compound  symmetry  functional  hyperbolic bandwidth [eV]  mean imaginary part of the interband dielectric function from 800 to 2500 nm
GaP2Pd7  I4/mmm  DFT (r2SCAN)  0.00  31
CaCuSb2Sr  Cmc2_1  r2SCAN+rVV10  0.00  10
Mg5Au4Al  P4/mmm  DFT (r2SCAN)  0.00  47
Ca3Ag2Ge  P-3m1  DFT (r2SCAN)  0.00  38
LaSn2Te4  Cmcm  r2SCAN+rVV10  0.15  4.9
LaNiZn11  C2/m  DFT (r2SCAN)  0.00  50
HfTa5W6  Immm  DFT (r2SCAN)  0.00  21
Mg2Tl  P-62m  DFT (r2SCAN)  0.00  47
MgPt2Sn2  C2/m  DFT (r2SCAN)  0.00  20
Ca3Cu6Sn5  Immm  DFT (r2SCAN)  0.00  33
La2Al3Ge  R-3m  DFT (r2SCAN)  0.00  46
Al7Th2  Pbam  DFT (r2SCAN)  0.00  67